{"compound": "β-silicon nitride", "space_group": "P6₃/m, #176", "system": "substitutional La on the Si site, relaxed off-site La, interstitial–vacancy-like configuration, defect charge -1", "method": "r2SCAN", "off-center displacement of La [Å]": 2.18}